Calculated properties

Q: What does PET-OMat-S (machine-learned potential) give for Sb substituting for Te (site 1 of 6) in MgCd3Hg2Te6 (P1) (1 in 12)?
A: The substitution energy E_sub is 1.51 eV.

Q: What does optB88-vdW give for a neutral Tl_Ta center in TaTlFr2O4 (Imm2) (cell size N_atoms = 32)?
A: The total spin magnetic moment of the cell is 2 μ_B and the max. atomic spin moment m_s is 0.331 μ_B.

Task: estimate the rSCAN result for the (010) surface of orthorhombic BeSiN2 (Pna21) (14.4 Å film).
Answer: calculated min. direct gap 4.144 eV

Q: What does PBEsol+DMFT give for a thin (100)-oriented layer of Rh3Cr (ca. 8 Å thick)?
A: The largest paramagnetic-state d-shell local moment at long times is 3.765 μ_B and the largest instantaneous d-shell moment m_inst is 3.966 μ_B.

Task: estimate the DFT (r2SCAN) result for a N_O center (6-fold site) in Sn2Ni2BaO7 (I4/mmm) (sublattice concentration 1/14) (remark: not the ground state).
Answer: a 4.156 Å, lattice constant c 16.99 Å, average bond length at the dopant site (2 nearest neighbors) 1.991 Å and volumetric strain based on volume per atom 0.262 %

Q: What does PET-MAD-S 1.6 (machine-learned potential) give for RbSbTe2 (R3m)?
A: The single-crystal elastic constant C44 is 16.01 GPa, the ν_H is 0.282, the longitudinal sound velocity v_l (polycrystalline) is 2.894 km/s, the v_t (polycrystal) is 1.596 km/s and the θ_D from elastic constants is 157.5 K.

Q: What does HISS give for a Fe_Ti center in NbTi3N4 (Pm-3m) (sublattice concentration 1/12) (remark: doubtful: the cells may be in different spin or electronic states, so their differences needn't come from the stated change)?
A: The DOS near E_F (about ±0.4 eV) is 0.239 states/eV per atom.

Task: estimate the DFT (r2SCAN) result for CoFeB2 (Amm2) (remark: doubtful).
Answer: DOS near E_F (about ±0.4 eV) 0.427 states/eV per atom, spin polarization near E_F 10.41 % and max. atomic spin moment m_s 1.344 μ_B

Task: estimate the BLYP result for an Al_Ti center in TiSrBaSe4 (P2_1/m) (sublattice concentration 1/4) (remark: doubtful: it includes the strain energy of another functional's geometry).
Answer: substitution energy E_sub 1.61 eV

Q: What does HISS give for a Zn3HgS4(11-20) slab (P3m1) (3.9 Å slab)?
A: The conduction band minimum below the vacuum level is 3.20 eV.

Q: What does DFT-LDA give for the (110) surface of ScTiCo2 (Fm-3m) (8.5 Å film)?
A: The DOS near E_F (about ±0.2 eV) is 0.727 states/eV per atom and the max. atomic spin moment m_s is 0.002 μ_B.

Q: What does hybrid DFT (HSE06) give for a Ni4Co2Zr(101) slab (I4/mmm) (3.7 Å slab)?
A: The DOS near E_F (about ±0.2 eV) is 0.426 states/eV per atom, the spin polarization near E_F is -0.68 % and the max. atomic spin moment m_s is 2.304 μ_B.

Task: estimate the DFT (r2SCAN) result for a Tl5F3Br2(010) slab (C2/m) (6.4 Å slab).
Answer: conduction band minimum below the vacuum level 3.16 eV

Task: estimate the PET-OMAD-S (machine-learned potential) result for Sn3SiGe (R3m).
Answer: G_Hill 22.52 GPa, Hill-averaged Young's modulus 58.59 GPa, single-crystal elastic constant C11 82.89 GPa, single-crystal elastic constant C12 32.91 GPa, single-crystal elastic constant C13 29.50 GPa and single-crystal elastic constant C33 91.87 GPa

Q: What does hybrid DFT (HSE06) give for the (10-11) surface plane of hexalithium uranate (Li6UO6) (R-3m) (15.5 Å slab)?
A: The valence band maximum below the vacuum level is 5.72 eV.

Task: estimate the hybrid DFT (HSE06) result for Hg substituting for Tl in a sheet of CaTlI3 (1 in 6) (remark: doubtful).
Answer: valence band maximum below the vacuum level 5.63 eV